Calculated properties

formula & case & functional & remark & result \\
\hline
amorphous HfO2 film surface with an areal OH density of 6.7/nm² & reaction [C6H6N]* + GaMe3 → Me* + [C6H6N]GaMe2 (GaMe3 = trimethylgallium) at a full inhibitor layer of aniline (bound by aniline + OH* → C6H6N* + H2O; 4.2 per nm²), less one molecule per cell,, 1.19 nm² cell & ωB97M-V//r2SCAN+rVV10 & not checked against measurements; one patch of a glass that a learned potential made & ΔE_r for non-interacting reactants going to non-interacting products 0.96 eV \\
clean (111) surface of copper & reaction Ru(dmpd)2 → C14H21Ru* + H* (by C-H scission; Ru(dmpd)2 = bis(2,4-dimethylpentadienyl)ruthenium) at a full inhibitor layer of butanethiol (bound by BuSH → C4H9S* + ½ H2; 6.1 per nm²), less one molecule per cell,, 1.48 nm² cell & r2SCAN+rVV10 & not checked against measurements; a product has no bond to the surface, and might desorb; a surface atom is drawn up, over an unknown barrier & reaction energy before product desorption, relative to the separated reactants 1.75 eV \\
(2×2)-O/Ru(0001) with 1/4 ML of O at hcp sites & reaction Hf(MeCp)2Me(OMe) → Hf(MeCp)2(OMe)* + Me* (Hf(MeCp)2Me(OMe) = methoxo(methyl)bis(methylcyclopentadienyl)hafnium), 1.01 nm² cell & RPBE//r2SCAN+rVV10 & not checked against measurements & E(adsorbed products) − E(separated reactants), with the surface annealed 0.42 eV \\
amorphous SiO2 after drying, with exposed, strained Si and a free OH coverage of 1.4 per nm² & reaction Ru(EtCp)2 → RuC14H17* + H* (Ru(EtCp)2 = bis(ethylcyclopentadienyl)ruthenium) at a full inhibitor layer of (dimethylamino)trimethylsilane (bound by SiMe3(NMe2) → SiC3H9* + C2H6N*; 0.7 per nm²), 1.45 nm² cell & r2SCAN+rVV10 & not checked against measurements; one patch of a glass that a learned potential made; the slab has a lower form & reaction energy before product desorption, relative to the separated reactants -0.23 eV \\